First-principles data

Q: What does r2SCAN meta-GGA give for CaLaC (R3m)?
A: The magnetization M is 0.00 μB/atom.

Q: What does r2SCAN meta-GGA give for Sc2NiPt (Fm-3m)?
A: The magnetization M is 0.00 μB/atom.

Task: estimate the r²SCAN+rVV10 result for Cu2MgSiSe4 (Pmn21).
Answer: magnetization M 0.00 μB/atom

Q: What does HSE06 hybrid DFT give for Y2O2Se (P-3m1)?
A: The magnetization M is 0.00 μB/atom.

Q: What does HSE06 hybrid DFT give for AlSe4Cl4 (Pca21)?
A: The magnetization M is 0.00 μB/atom.

Task: estimate the r²SCAN+rVV10 result for PbIn2S4 (Pnma).
Answer: magnetization M 0.00 μB/atom

Q: What does r²SCAN+rVV10 give for Li3Tb5Te8 (R-3m) (remark: 4f moments left out)?
A: The magnetization M is 0.00 μB/atom.

Task: estimate the r²SCAN+rVV10 result for Cs6TiS4 (P63mc).
Answer: magnetization M 0.00 μB/atom

Task: estimate the r²SCANh result for defect chalcopyrite HgGa2S4 (I-4).
Answer: magnetization M 0.00 μB/atom

Task: estimate the r²SCAN+U result for Sr3Fe2MoO9 (P-3c1).
Answer: magnetization M 0.00 μB/atom

Task: estimate the r²SCAN+rVV10 result for scheelite-type CaMoO4 (I41/a).
Answer: magnetization M 0.00 μB/atom

Q: What does r2SCAN meta-GGA give for Fe5Al4Si (C2/m)?
A: The magnetization M is 0.00 μB/atom.

Q: What does HSE06+D3 give for LaCuOS (P4/nmm)?
A: The magnetization M is 0.00 μB/atom.

Task: estimate the r2SCAN meta-GGA result for K2NaTiOF5 (I4).
Answer: magnetization M 0.00 μB/atom

Task: estimate the r2SCAN meta-GGA result for Hf4Zr4N5 (Pmm2).
Answer: magnetization M 0.00 μB/atom

Q: What does r2SCAN meta-GGA give for SrHfTeO6 (P312)?
A: The magnetization M is 0.00 μB/atom.